First-principles data

## amorphous InGaZnO4, Ga atom (neighbours O at 1.80, 1.86, 1.86 and 1.92 Å; nearest metal Ga at 2.72 Å; 2.75 Å from the defect) at an O vacancy (charge +2; the missing O was bonded to 2 Ga and 1 Zn; nearest metals Ga at 1.6 Å, Zn at 1.9 Å, Zn at 2.5 Å, Ga at 2.8 Å and Zn at 3.1 Å)
r2SCAN results
remark: such values missed their lab check; a learned potential made the glass; includes a lasting rearrangement of the glass
⁷¹Ga C_Q: 19.2 MHz
quadrupolar asymmetry parameter η$_Q$: 0.69

## amorphous oxide with a metal composition of In:Ga:Zn = 1:3:2, Ga atom (bonded to 4 O; 3.15 Å from the defect) at an O vacancy holding two H (charge 0; as two H on metals; the missing O was bonded to 2 Ga and 1 Zn; nearest metals Ga at 1.9 Å, Ga at 2.0 Å, Zn at 2.2 Å, Ga at 3.1 Å and Ga at 3.2 Å)
r2SCAN results
remark: such values missed their lab check; a learned potential made the glass
⁷¹Ga C_Q: -9.0 MHz
quadrupolar asymmetry parameter η$_Q$: 0.61

## amorphous oxide with a metal composition of In:Ga:Zn = 1:1:2, Ga atom (bonded to 4 O at 1.82 to 1.84 Å), quenched, defect-free, sample ID 4
r2SCAN results
remark: such values missed their lab check; a learned potential made the glass; the sign means little, as η is near 1
⁷¹Ga C_Q: 6.7 MHz
quadrupolar asymmetry parameter η$_Q$: 0.91

## amorphous oxide of In and Ga in the atomic ratio 1:1, Ga atom (bonded to 4 O; 2.89 Å from the defect) at an O vacancy (charge +2; the missing O was bonded to 1 In and 3 Ga; nearest metals In at 2.0 Å, Ga at 2.3 Å, Ga at 2.5 Å, Ga at 2.6 Å and Ga at 2.9 Å)
HSE06 on r²SCAN geometries results
remark: such values missed their lab check; a learned potential made the glass
⁷¹Ga C_Q: 34.0 MHz

## amorphous-phase Ga$_2$O$_3$, Ga atom (with a share of the trapped electrons; neighbours O at 1.90, 1.96 and 1.99 Å; nearest metal Ga at 2.49 Å; 1.62 Å from the defect) at an O vacancy (charge 0; the missing O was bonded to 3 Ga; nearest metals Ga at 1.6 Å, Ga at 1.6 Å, Ga at 3.0 Å, Ga at 3.1 Å and Ga at 3.8 Å)
r2SCAN results
remark: such values missed their lab check; a learned potential made the glass
⁷¹Ga C_Q: -24.8 MHz
quadrupolar asymmetry parameter η$_Q$: 0.27

## amorphous oxide of Ga and Zn in the atomic ratio 1:1, Ga atom (bonded to 4 O; 3.64 Å from the defect) at interstitial H (charge -1; as H on metal; nearest metals Zn at 1.7 Å, Zn at 1.8 Å, Ga at 2.5 Å, Zn at 3.1 Å and Ga at 3.3 Å)
LAK on r²SCAN geometries results
remark: such values missed their lab check; a learned potential made the glass; usually not the lowest form at this charge
⁷¹Ga C_Q: -11.3 MHz

## amorphous oxide of In and Ga in the atomic ratio 1:2, Ga atom (bonded to 4 O; 3.73 Å from the defect) at interstitial H (charge +1; as a hydroxyl; nearest metals Ga at 2.5 Å, Ga at 2.6 Å, In at 2.7 Å, Ga at 2.7 Å and In at 2.9 Å)
LAK on r²SCAN geometries results
remark: such values missed their lab check; a learned potential made the glass; includes a lasting rearrangement of the glass
⁷¹Ga C_Q: 19.6 MHz